Calculated properties

formula, symmetry, method, maximum on-site magnetic moment [μ_B], magnetization [T], Fermi-level spin polarization magnitude [%]
copper ruthenium oxide (Cu5RuO4), P-1, DFT-r2SCAN, 0.55, 0.03, 65